Simulation summary

compound	case	theory	remark	harmonic wavenumber [cm-1]
H-passivated Si(111) surface with one H bonded to each top-layer Si	gain peak (mostly the C-H stretch of CH2 bonded to C and N; the lower in wavenumber of 2 such) in the infrared difference spectrum (after less before, reacting groups only, field normal to the surface, 20 cm-1 line width) of the step Si-H* + Hf(NEtMe)4 → Si-Hf(NEtMe)3* + HNEtMe, lateral cell size 1.2 nm²	r²SCAN+rVV10	the product may have lower forms	2943